DFT results

Within r2SCAN meta-GGA, monoclinic Pd<sub>4</sub>Pt<sub>5</sub>Cu<sub>2</sub> intermetallic in C2/m is found to have a Pd 4d partial density of states at the Fermi level per eV per Pd atom of 1.17, a Pt 5d partial density of states at the Fermi level per eV per Pt atom of 1.33 and a Cu 3d partial density of states at the Fermi level per eV per Cu atom of 0.34.
Within r2SCAN meta-GGA, tetragonal Sc<sub>4</sub>TaCo<sub>5</sub> intermetallic in P4/mmm is found to have a 3d orbital population per Sc atom (occupied states) of 2.0, a mean energy of the filled scandium 3d states measured from the Fermi level of -1.75 eV, a 5d orbital population per Ta atom (occupied states) of 4.1, a mean energy of the filled tantalum 5d states measured from the Fermi level of -2.94 eV, a 3d orbital population per Co atom (occupied states) of 7.9 and a mean energy of the filled cobalt 3d states measured from the Fermi level of -1.96 eV.
Within r2SCAN+U, monoclinic CNaNiO<sub>7</sub>S in P2<sub>1</sub> is found to have a DOS effective mass m<sub>d</sub>* of the conduction band of 13 m_e, a N<sub>C</sub> (300 K) of 1.2e+21 cm^-3, a CB1–CB2 separation within the CBM spin channel of 0.01 eV, a m<sub>h</sub>* of 3.3 m_e, a hole DOS mass m<sub>dh</sub> of 7.7 m_e and a valence-band effective DOS at room temperature of 5.3e+20 cm^-3.
Within r2SCAN meta-GGA, AsClF₃K in P1̄ is found to have an energy above hull (E<sub>hull</sub>) of 0.0 meV atom⁻¹, a cohesive energy E<sub>c</sub> of 3.57 eV atom⁻¹ and a ρ of 3.00 g/cm³.
orthorhombic BMnO<sub>4</sub>Pb in Pnma was studied in r2SCAN+U, where its 11 component of the elastic stiffness tensor in Voigt notation equals 58.4 GPa, its 12 component of the elastic stiffness tensor in Voigt notation equals 36.3 GPa, its 13 component of the elastic stiffness tensor in Voigt notation equals 72.2 GPa, its 22 component of the elastic stiffness tensor in Voigt notation equals 167 GPa, its 23 component of the elastic stiffness tensor in Voigt notation equals 75.2 GPa and its 33 component of the elastic stiffness tensor in Voigt notation equals 137 GPa.
CsCuZrS3 in Cmcm was studied in r2SCAN meta-GGA, where its E(VB) − E(VB−1) equals 0.28 eV.
Cr3Si-type Mo<sub>3</sub>Os was studied in r2SCAN meta-GGA, where its imaginary part of the interband dielectric function at 3 eV equals 22 and its imaginary part of the interband dielectric function at 5 eV equals 18.
cubic CGa<sub>2</sub>OSc<sub>6</sub> in Fm-3m was studied in r2SCAN meta-GGA, where its bulk modulus K equals 109 GPa.
Within r2SCAN+rVV10, tetragonal PdPtBi<sub>4</sub> intermetallic in P4/mmm is found to have a ΔE<sub>f</sub> of -0.21 eV atom⁻¹.
monoclinic AlCaO<sub>6</sub>ScSi in C2 was studied in r2SCAN meta-GGA, where its DOS effective mass m<sub>d</sub>* of the conduction band equals 6.3 m_e, its N<sub>C</sub> (300 K) equals 4e+20 cm^-3, its E<sub>CB2</sub> − E<sub>CB1</sub> equals 0.07 eV, its m<sub>h</sub>* equals 13 m_e, its hole DOS mass m<sub>dh</sub> equals 11 m_e and its valence-band effective DOS at room temperature equals 9.5e+20 cm^-3.
Within r2SCAN meta-GGA, monoclinic cerium promethium holmium nitride (Ce<sub>2</sub>PmHoN<sub>4</sub>) in P2/m is found to have a ΔE<sub>f</sub> of -1.77 eV atom⁻¹.
Within HSE06 hybrid DFT, monoclinic silver fluoride (Ag<sub>2</sub>F<sub>5</sub>) in C2/m is found to have a largest magnitude of the magnetisation integrated over one Ag-centred atomic sphere of 0.56 μB.
tetragonal AsCoO<sub>4</sub> in I4<sub>1</sub>md was studied in r2SCAN+U, where its 11 component of the elastic stiffness tensor in Voigt notation equals 528 GPa, its 12 component of the elastic stiffness tensor in Voigt notation equals 4.7 GPa, its 13 component of the elastic stiffness tensor in Voigt notation equals 143 GPa, its 33 component of the elastic stiffness tensor in Voigt notation equals 621 GPa, its 44 component of the elastic stiffness tensor in Voigt notation equals 173 GPa and its 66 component of the elastic stiffness tensor in Voigt notation equals 26.0 GPa.
Within r2SCAN meta-GGA, NaEuGa4 in P-6m2 is found to have a Bader partial charge averaged over Na sites of 0.80 e, a Bader partial charge averaged over Eu sites of 1.24 e and a Bader partial charge averaged over Ga sites of -0.51 e.
Within r2SCAN meta-GGA, hexagonal PSb<sub>3</sub>Zr<sub>5</sub> in P6<sub>3</sub>/mcm is found to have a DOS at E<sub>F</sub> of 0.66 per eV per atom.
Within r2SCAN meta-GGA, Sc3Ag2Sn4 in C2/m is found to have a mean Bader basin volume V<sub>Bader</sub> of Sc of 12.8 Å³, a mean Bader basin volume V<sub>Bader</sub> of Ag of 22.2 Å³ and a mean Bader basin volume V<sub>Bader</sub> of Sn of 30.6 Å³.